DFT results

r2SCAN meta-GGA gives cubic NaLaAuBi (F4̄3m, no. 216) a reciprocal of the direction-averaged inverse hole effective mass of 0.479 m0.
PET-OMat-S (machine-learned potential) predicts that tetragonal ordered Mg₀.₅Hg₀.₅Se (I4̄2d, no. 122) ([001] axis strained uniaxially by +1%) has a lowest zone-center optical phonon frequency (negative if imaginary) of 29.99 cm^-1.
r2SCAN meta-GGA predicts that orthorhombic Ga₃B₂As₄Sb (Imm2, no. 44) has a ΔHf of -0.08 eV/atom.
rev-vdW-DF2 gives tetragonal TiGeO₄ (I4̄m2, no. 119) (biaxial ε∥ = -1.2%, (001) plane) (remark: doubtful) a CBM effective mass of 1.04 m0.
r2SCAN meta-GGA predicts that tetragonal BeCdZn₂Te₄ (P4̄m2, no. 115) has a computed band gap of 1.86 eV.
PET-OMat-S (machine-learned potential) gives tetragonal Ti₂WIn (P4/mmm, no. 123) (remark: without LO-TO splitting) a highest-frequency Γ mode without LO–TO splitting of 283 cm^-1.
HSE06 hybrid DFT gives chalcopyrite MgSnP₂ a computed minimum direct band gap of 2.120 eV.
r2SCAN meta-GGA gives tetragonal Cd₄Co (I4/m, no. 87) (remark: without LO-TO splitting) a highest-frequency Γ mode without LO–TO splitting of 202 cm^-1.